| Formula | Symmetry | Functional | Remark | Heat of formation [eV per atom] |
|---|---|---|---|---|
| BaPbZr2O6 | Pmm2 | DFT (PBE) | doubtful: it includes the strain energy of another functional's geometry | -3.0 |
| HfZrNi6 | P-6m2 | vdW-DF-C09 | doubtful: it includes the strain energy of another functional's geometry | -0.5 |
| La2ScTa | No. 25 | DFT-LDA | - | 0.4 |
| YGaAl2N4 | No. 111 | DFT (PBEsol) | - | -1.1 |
| ordered Ta1.5Nb0.5O5 | No. 6 | DFT-LDA | - | -3.0 |
| Fe2CoNi2 | No. 166 | DFT (PBE) | doubtful: it includes the strain energy of another functional's geometry | 0.0 |
| CdGeNSb | P3m1 | DFT (PBE) | - | 0.3 |
| W3ReS4Se4 | No. 156 | r2SCAN meta-GGA | doubtful: it includes the strain energy of another functional's geometry | -0.6 |
| B2AlP3 | No. 156 | MACE-MPA-0 (machine-learned potential) | - | -0.2 |
| Zn3In2O6 | No. 156 | PBEsol+D4 | - | -1.5 |
| RuCoNi2Si8 | No. 99 | MACE-MPA-0 (machine-learned potential) | - | -0.4 |
| ZrSi5C6 | No. 156 | SCAN | doubtful: it includes the strain energy of another functional's geometry | -0.2 |